DFT results

* TiWTaC$_{3}$ in I4mm, No. 107, Nb at the Ta position, substitution level 1/5: PBE+rVV10L density of states within about 0.4 eV of the Fermi level 0.333 states/eV per atom
* ZnMn$_{2}$Se$_{4}$ in I4$_{1}$/amd, No. 141, neutral Zn vacancy, calculated in a cell of 28 atoms: GGA-PBE density of states within about 0.4 eV of the Fermi level 0.443 states/eV per atom, spin polarisation near the Fermi level 58.94 %, net spin moment of the cell 29.89 μB, largest spin moment on one atom 3.706 μB
* lautite (CuAsS), neutral As self-interstitial, calculated in a cell of 24 atoms: GGA-PBE density of states within about 0.4 eV of the Fermi level 0.162 states/eV per atom
* ZrCl3 in P63/mcm, Hf substituting for Zr, 25% Hf: r2SCAN+D3(BJ) density of states within about 0.4 eV of the Fermi level 0.250 states/eV per atom
* W4CrN5 in Amm2: GGA-PBEsol density of states within about 0.4 eV of the Fermi level 0.580 states/eV per atom
* CaLaSn in P63/mmc, neutral La vacancy, 36-atom cell: r²SCAN density of states within about 0.4 eV of the Fermi level 0.584 states/eV per atom
* Nb5C2N3 in P-6m2, Si substituting for C, 1 in 8: GGA-PBEsol density of states within about 0.4 eV of the Fermi level 0.458 states/eV per atom
* TaNb$_{2}$CN$_{2}$ in C2, No. 5, with +2.4% equibiaxial strain parallel to (100) in the ordered crystal's frame: GGA-PBEsol density of states within about 0.4 eV of the Fermi level 0.406 states/eV per atom
* SrCu$_{2}$O$_{3}$ in Pmmn, No. 59: WC density of states within about 0.4 eV of the Fermi level 0.310 states/eV per atom
* La$_{3}$Sn$_{7}$ in Cmmm, No. 65: LDA density of states within about 0.4 eV of the Fermi level 0.542 states/eV per atom
* Ni3Ti-type HfPd$_{3}$, neutral Pd-on-Hf antisite defect (site 2 of 2), calculated in a cell of 32 atoms: r2SCAN+D3(BJ)-ATM density of states within about 0.4 eV of the Fermi level 0.265 states/eV per atom
* Ti5NbN6 in P-3m1, C substituting for N (site 2 of 3), 16.7% C: GGA-PBEsol density of states within about 0.4 eV of the Fermi level 0.381 states/eV per atom
* rock-salt TiN in Fm-3m, No. 225, S at the N position, substitution level 1/16: LDA density of states within about 0.4 eV of the Fermi level 0.401 states/eV per atom
* TiIr$_{2}$Al in P4/mmm, No. 123, neutral Ir vacancy, calculated in a cell of 32 atoms: r²SCAN density of states within about 0.4 eV of the Fermi level 0.361 states/eV per atom
* MgSc$_{2}$Ga$_{2}$ in P4/mbm, No. 127: MS2 density of states within about 0.4 eV of the Fermi level 0.654 states/eV per atom
* VNb2TaO8 in Cmm2, neutral O vacancy (site 4 of 4), 24-atom cell: GGA-PBEsol density of states within about 0.4 eV of the Fermi level 0.452 states/eV per atom, spin polarisation near the Fermi level 29.06 %, net spin moment of the cell 5.792 μB, largest spin moment on one atom 1.622 μB
* TiMoSi$_{4}$ in F222, No. 22: optB88-vdW density of states within about 0.4 eV of the Fermi level 0.377 states/eV per atom
* PdPb$_{4}$ in Ccce, No. 68: GGA-PBEsol (remark: doubtful: the average over energy may be far from the value at the Fermi level itself, and can even change the other way) density of states within about 0.4 eV of the Fermi level 0.497 states/eV per atom
* AlFeCo2 in P4/mmm, Mo substituting for Fe, 25% Mo: GGA-PBEsol density of states within about 0.4 eV of the Fermi level 0.689 states/eV per atom, spin polarisation near the Fermi level -3.12 %, net spin moment of the cell 16.23 μB, largest spin moment on one atom 2.664 μB
* Ru$_{3}$IrO$_{8}$ in P2/m, No. 10, N at the O position (site 4 of 4), 12.5% N-doped: AM05 density of states within about 0.4 eV of the Fermi level 0.576 states/eV per atom
* breithauptite (NiSb) in P6$_{3}$/mmc, No. 194, Fe at the Ni position, 25% Fe-doped: LDA density of states within about 0.4 eV of the Fermi level 0.671 states/eV per atom
* CoAgAl$_{2}$ in P4/mmm, No. 123, Zn at the Al position, substitution level 1/16: GGA-PBEsol density of states within about 0.4 eV of the Fermi level 0.385 states/eV per atom, spin polarisation near the Fermi level 7.90 %, net spin moment of the cell 3.798 μB, largest spin moment on one atom 0.512 μB
* HfTiIr$_{2}$Si$_{4}$ in Pm, No. 6, Pd at the Ir position (site 1 of 2), substitution level 1/8: r²SCAN density of states within about 0.4 eV of the Fermi level 0.453 states/eV per atom
* InGaBAs$_{3}$ in P3m1, No. 156, neutral In-on-Ga antisite defect, calculated in a cell of 24 atoms: GGA-PBE density of states within about 0.4 eV of the Fermi level 0.072 states/eV per atom
* ZrTaC$_{2}$ in R-3m, No. 166, neutral Ta vacancy, calculated in a cell of 28 atoms: GGA-PBEsol density of states within about 0.4 eV of the Fermi level 0.259 states/eV per atom
* Ti$_{3}$NiSi$_{4}$ in Pm, No. 6: LDA density of states within about 0.4 eV of the Fermi level 0.516 states/eV per atom
* HfTaNb$_{2}$C$_{4}$ in Cmmm, No. 65, O at the C position (next to 2 Hf, 2 Nb and 2 Ta), 12.5% O-doped: LDA density of states within about 0.4 eV of the Fermi level 0.287 states/eV per atom
* Nb$_{2}$AsP in Imm2, No. 44, S at the As position, substitution level 1/9: GGA-PBEsol density of states within about 0.4 eV of the Fermi level 0.273 states/eV per atom
* TaWCo$_{6}$ in P-6m2, No. 187: GGA-PBE density of states within about 0.4 eV of the Fermi level 0.903 states/eV per atom
* ZnNi$_{2}$O$_{4}$ spinel: GGA-PBEsol density of states within about 0.4 eV of the Fermi level 0.534 states/eV per atom, spin polarisation near the Fermi level 83.32 %, largest spin moment on one atom 0.758 μB
* VCrB$_{4}$ in Immm, No. 71: optB86b-vdW density of states within about 0.4 eV of the Fermi level 0.493 states/eV per atom
* Nb$_{2}$Mo$_{2}$SSe$_{7}$ in P3m1, No. 156, Sb at the Nb position (next to 3 S and 3 Se), 25% Sb-doped: PBE+D3(BJ) density of states within about 0.4 eV of the Fermi level 0.354 states/eV per atom